| compound | system | functional | remark | harmonic frequency [cm⁻¹] |
|---|---|---|---|---|
| α-cristobalite SiO₂(101) surface with 4.9 single silanol groups per nm² | band of the O-H stretch of OH bonded to Si (mixed with the O-H stretch of weakly hydrogen-bonded OH bonded to Si; the lower in wavenumber of 2 such; one mode per cell) at the reacting site before the step La-O-H* + HfCl4 → La-O-HfCl3* + HCl (earlier: LaCp3 binds at O-H and loses Cp as CpH, then H2O replaces the grafted group's Cp with OH, releasing CpH (twice)), in-plane cell area of 1.6 nm² | DFT (PBEsol) | such values missed their lab check in r2SCAN+rVV10; other bonds also changed, which the equation doesn't show | 3644 |